r2SCAN run on Au4P10Sn [R3m, No. 160] finished: lattice vibrational free energy at 50 K = 44 meV per atom, lattice vibrational free energy at 100 K = 39 meV per atom, lattice vibrational free energy at 200 K = 22 meV per atom, lattice vibrational free energy at 298 K = -5 meV per atom, lattice vibrational free energy at 600 K = -128 meV per atom, lattice vibrational free energy at 1000 K = -349 meV per atom
r2SCAN + spin-orbit coupling run on PRuSe [P21/c, No. 14] (remark: The undoped crystal's own electrons and holes change the coefficient by 10 μV/K or more up to 10¹⁹ per cm³ at 600 K and up to 10²⁰ at 900 K, and the second set's often at heavier doping and lower temperature too. Those values hang on the gap, and on giving electrons and holes the same relaxation time. r2SCAN usually makes a gap too narrow. HSE06 gives these bands a gap of 0.81 eV) finished: intrinsic S(300 K) along the σ_max axis = 290 μV/K, intrinsic S(600 K) along the σ_max axis = 166 μV/K, intrinsic S(900 K) along the σ_max axis = 101 μV/K, 300 K undoped thermopower along the axis of second-highest σ = -160 μV/K, 600 K undoped thermopower along the axis of second-highest σ = -83 μV/K, 900 K undoped thermopower along the axis of second-highest σ = -22 μV/K
r2SCAN run on Mn [P4132, No. 213] finished: averaged Mn self-IFC = 120 N/m
HSE06 + spin-orbit coupling run on LiN2P [I-42d, No. 122], electrons as charge carriers finished: maximum power factor per unit relaxation time (PF/τ) at room temperature = 2.8 ×10¹⁰ W/(m K² s), maximum power factor per unit relaxation time (PF/τ) at 600 K = 7.9 ×10¹⁰ W/(m K² s), maximum power factor per unit relaxation time (PF/τ) at 900 K = 14 ×10¹⁰ W/(m K² s)
r2SCAN+U run on AgF4Fe [Cmcm, No. 63] finished: heat of formation = -2.2 eV atom⁻¹
r2SCAN run on Ag2GeHgS4 [Pc, No. 7] finished: averaged Ag self-IFC = 43 N/m, averaged Hg self-IFC = 64 N/m, averaged Ge self-IFC = 238 N/m, averaged S self-IFC = 131 N/m
HSE06 + spin-orbit coupling run on In2S2Se2Sr [Cccm, No. 66], holes finished: thermoelectric power (TEP) at 600 K with doping of 1e+18 per cubic centimetre = 678 μV/K, thermoelectric power (TEP) at 600 K with doping of 1e+19 per cubic centimetre = 480 μV/K, thermoelectric power (TEP) at 600 K with doping of 1e+20 per cubic centimetre = 286 μV/K, thermoelectric power (TEP) at 600 K with doping of 1e+21 per cubic centimetre = 114 μV/K
r2SCAN + spin-orbit coupling run on alpha-O3SiSr, electrons as charge carriers finished: thermoelectric power (TEP) at 600 K with doping of 1e+18 per cubic centimetre = -487 μV/K, thermoelectric power (TEP) at 600 K with doping of 1e+19 per cubic centimetre = -292 μV/K, thermoelectric power (TEP) at 600 K with doping of 1e+20 per cubic centimetre = -120 μV/K